Simulation summary

Calculations on CoFe in P4/mmm (on the lattice of CoPt) with GGA-PBE yield a theoretical energy band gap of 0.00 eV. Experimentally, unstrained CoFe (phase not stated) has a band gap of 0 eV (metallic, no gap).